At the DFT-PBEsol level, a (1 1 0) slab of CoPdZn₂ (P4/mmm) (6.2 Å slab) shows a work function φ of 4.8 eV.
According to DFT-r2SCAN, a (100) thin film of Ti₂Pt₂In (around 7 Å in thickness, indices relative to the ordered structure's axes, outermost Pt exchanged for Au) has a work function φ of 4.4 eV.
According to r2SCAN+D3(BJ)-ATM, the (101) surface of Mg4GaSn (P4/mmm) (3.8 Å film) has a work function φ of 3.7 eV.
At the DFT-PBEsol level, a (110) film of LaSb (about 15 Å thick, with Y for the outermost La) shows a work function φ of 3.9 eV.
At the mBEEF level, a (1 0 0) slab of Ti₂RuB₂ (P4/mbm) (8.7 Å slab) shows a work function φ of 3.9 eV.
According to BLYP, the (110) surface of Pd2In (C2/m) (11.1 Å film) has a work function φ of 3.9 eV.
At the r2SCAN+SOC level, the (100) surface of Lu2Au2In (P4/mbm) (7.7 Å film) shows a work function φ of 3.8 eV.
According to DFT-PBEsol, a (1 0 0) slab of TaNb₆Ru₇ (C2/m) (9.2 Å slab) has a work function φ of 4.2 eV.
According to DFT-r2SCAN, the (100) surface of Hf3Si (I4/mmm) (8.2 Å film) has a work function φ of 3.9 eV.
According to SG4, the (10-10) surface of PtCu4Ga (P-3m1) (3.6 Å film) has a work function φ of 4.4 eV.
At the DFT-HSE06 level, a sheet of PtVMoSe6 (Cm) (2 layers) shows a work function φ of 5.8 eV.
At the DFT-PBEsol level, the (010) surface of Ta3W3Mo2 (Immm) (11.3 Å film) shows a work function φ of 4.8 eV.
At the DFT-HSE06 level, a (1 0 0) slab of La₂Rh₂Au (P4/mbm) (3.7 Å slab) shows a work function φ of 2.7 eV.
At the BLYP level, a (11-20) slab of CaCuZnAl (R3m) (8.5 Å slab) shows a work function φ of 3.6 eV.
At the vdW-DF-cx level, a two-dimensional structure of IrNi₃Se₈ (P-3m1) (1 ML) shows a work function φ of 5.3 eV.
According to DFT-r2SCAN, a (10-10) slab of TaCo (P6₃/mmc) (8.6 Å slab) has a work function φ of 4.5 eV.